Computed values

Formula  Space group  System  Functional  Average electron effective mass [m_0]
TlScO2  Ima2, #46  -  r2SCAN meta-GGA  0.56
Mg3GaN3  P6_3/mmc, #194  -  HSE06 hybrid DFT  0.23
C2H4N2Se2  P21/c  on the lattice of C2H4N2S2  HSE06+D3  1.06
lithium nitrate  R-3c, #167  [1-100] axis strained uniaxially by +0.5%  DFT (PBEsol)  3.77